Simulation summary

r2SCAN on r2SCAN+rVV10 geometries run on nonpolar o-phase (Pbcn) Hf₀.₅Zr₀.₅O₂ (100) film with 6 layers of metal ions and vacuum on both sides, orientation given in the axes of a 4.9 × 5.7 × 5.2 Å cell, Hf planes alternating with Zr planes, 2 H₂O per surface, in-plane cell area 30 Å² (remark: the same calculation in r2SCAN+rVV10 missed its lab check; the bare film is only metastable) finished: average adsorption energy E_ads per H₂O molecule, referenced to the clean slab (negative if favourable) = -1.947 eV
r²SCAN run on N vacancy near the interface of SiO₂ on the polar faces of GaN, GaN (0001̄) N-face against SiO₂, interface 2, 5.9 Å into GaN, site bonded to 4 Ga (remark: one site in one model; shallow levels aren't counted) finished: equilibrium trap charge state with the Fermi level at Ev of GaN = 1 e, lowest-energy charge state with the Fermi level at the GaN CBM = 0.00 e
rev-vdW-DF2 run on bare monoclinic HfO2(-111), band of the rock of CH3 bonded to Si (the 3rd highest in wavenumber of 3 such; one mode per cell) at the reacting site after the step SiMe3(NMe2) → SiMe3* + NMe2*, 1.3 nm² cell (remark: not checked against measurements; the product may have lower forms) finished: out-of-plane IR intensity per cell = 0.1 km/mol
PBEsol on HSE06 geometries run on InP, In antisite on the P site, charge -1, spin 1/2, about Cs symmetry, nucleus: In with 3 P at 2.54 to 2.56 Å and 1 In at 2.79 Å, 2.79 Å from the atom with the most spin finished: atomic spin population (Voronoi partitioning) = 0.192 electrons